compound & space group & system & method & result \\
\hline
Cu2Co3Ni3 & P4mm & - & SevenNet-l3i5 (machine-learned potential) & bulk modulus 212 GPa \\
L10 NiZn & - & ε = +1% along [110], all other strain components zero & r2SCAN & DOS within ~0.2 eV of E$_F$ 0.291 states/eV per atom \\
tetragonal Ca$_2$CuO$_2$Cl$_2$ & I4/mmm & +1% (001) biaxial strain & PET-OMAD-S (machine-learned potential) & strain energy E$_s$ 1.876 meV per atom; average of the two in-plane principal stresses (tension taken as positive) 1.894 GPa \\
tetragonal TiSi$_3$C$_4$ & P$\bar{4}$m2 & +2.4% strain applied along the [001] axis & PBEsol & average transverse strain -0.664 % \\